Simulation summary

crystal; space group; case; functional; result
orthorhombic Mg₂CdSe₂Te; Cmc2₁, #36; uniaxial ε_[100] = -3%, ε⊥ = 0; r²SCAN; "elastic strain energy 5.718 meV atom⁻¹; longitudinal stress in uniaxial tension (+) or compression (−) -2.132 GPa"
GeSi3; R3m; -0.8% biaxial strain in the (0001) plane; Tersoff (force field); "elastic strain energy 1.736 meV atom⁻¹; avg. in-plane stress (+ = tension) -1.701 GPa"
triclinic MgGaAlSeSTe₂; P1, #1; (010) plane strained biaxially by +0.5%; r²SCAN; "elastic strain energy 0.294 meV atom⁻¹; avg. in-plane stress (+ = tension) 0.332 GPa"
tetragonal Cs₂SeI₄; I4/mmm, #139; (001) plane strained biaxially by +1.5%; PBEsol; "elastic strain energy 0.795 meV atom⁻¹; avg. in-plane stress (+ = tension) 0.164 GPa"
monoclinic GaNbO₄; C2/m, #12; (010) plane strained biaxially by +3%; PBEsol; "elastic strain energy 19.03 meV atom⁻¹; avg. in-plane stress (+ = tension) 7.574 GPa"
tetragonal Cs₃RbTe₂; P-4m2, #115; (001) plane strained biaxially by +0.75%; r²SCAN; "elastic strain energy 0.367 meV atom⁻¹; avg. in-plane stress (+ = tension) 0.135 GPa"
trigonal InGa₃PSb₃; P3m1, #156; uniaxially strained by +1% along [0001]; r²SCAN+rVV10; "elastic strain energy 1.026 meV atom⁻¹; longitudinal stress in uniaxial tension (+) or compression (−) 1.180 GPa"
trigonal SrAl₂C₂; P-3m1, #164; (0001) plane strained biaxially by +0.8%; WC; "elastic strain energy 1.646 meV atom⁻¹; avg. in-plane stress (+ = tension) 2.280 GPa"
orthorhombic LaTaO₄; -; (100) in-plane biaxial strain of +3%, no out-of-plane cell relaxation; SG4; "elastic strain energy 16.66 meV atom⁻¹; avg. in-plane stress (+ = tension) 6.431 GPa"
monoclinic CaO₂; C2/c, #15; uniaxially strained by +2% along [010]; LDA; "elastic strain energy 2.030 meV atom⁻¹; longitudinal stress in uniaxial tension (+) or compression (−) 2.745 GPa"
sphalerite (ZnS); -; (110) plane strained biaxially by +2%; r²SCAN; "elastic strain energy 6.898 meV atom⁻¹; avg. in-plane stress (+ = tension) 2.933 GPa"
FeSi-type PtAl; -; (111) in-plane biaxial strain of +1.6%, no out-of-plane cell relaxation; EAM (force field); "elastic strain energy 6.978 meV atom⁻¹; avg. in-plane stress (+ = tension) 4.362 GPa"
tetragonal InAlN₂; I-42d, #122; uniaxial ε_[001] = -1.5%, ε⊥ = 0; BEEF-vdW; "elastic strain energy 2.018 meV atom⁻¹; longitudinal stress in uniaxial tension (+) or compression (−) -3.119 GPa"
tetragonal zircon BiVO₄; I4₁/amd, #141; (001) plane strained biaxially by -1.6%; r²SCAN; "elastic strain energy 4.701 meV atom⁻¹; avg. in-plane stress (+ = tension) -3.411 GPa"
InVO₄-III; -; (100) plane strained biaxially by +0.75%; PET-MAD-S 1.6+D3(BJ) (machine-learned potential); "elastic strain energy 0.558 meV atom⁻¹; avg. in-plane stress (+ = tension) 0.896 GPa"
trigonal RbHgScF₆; P312, #149; uniaxially strained by +1.2% along [11-20]; PET-OMat-S+D3(BJ) (machine-learned potential); "elastic strain energy 0.201 meV atom⁻¹; longitudinal stress in uniaxial tension (+) or compression (−) 0.307 GPa"